Computed values

Compound & Space group & Case & Theory & Remark & Result \\
\hline
BaSc2Se4O12 & P-1 & - & PBEsol & - & enthalpy of formation -1.94 eV per atom \\
TiNi3 & No. 59 & - & MS-PBEl & doubtful: the average over energy may be far from the value at the Fermi level itself, and can even change the other way & density of states N(E) averaged over approximately EF ± 0.2 eV 0.479 states/eV per atom \\
C5H4N2Se2 & P21/m & - & r2SCAN+D3(BJ) & - & shortest H nearest-neighbour distance 1.026 angstrom; distance from hydrogen to the furthest atom in its first coordination sphere 1.085 angstrom \\
Na2LiSbS4 & C2 & - & MACE-MPA-0 (machine-learned potential) & - & Debye temperature derived from elastic moduli 181.9 K \\
FeCo2Ga3 & No. 123 & +1% biaxial strain in the (001) plane & PBEsol & doubtful & elastic strain energy 1.919 meV/atom \\
AlSiGe2C3N & No. 6 & - & r²SCAN & - & enthalpy of formation -0.23 eV per atom \\
SrMnSn & No. 129 & at 2 GPa & PBEsol & - & highest spin moment of any atom 3.552 μ_B \\
Pb3STeSe & C2/m & +2.4% biaxial strain in the (100) plane, other dimensions held & PBEsol & doubtful & harmonic average of the effective mass of holes over crystal directions 0.133 m0 \\